Computed values

C7H3F2P (P21/m, no. 11) by evGW0@r²SCAN -> calculated band gap 5.03 eV
Bi4Zn2Sr2CaBa (Cm, no. 8), +1.5% biaxial strain in the (001) plane by DFT-PBEsol -> energy relative to the unstrained cell 2.456 meV/atom, mean in-plane stress, positive in tension 0.833 GPa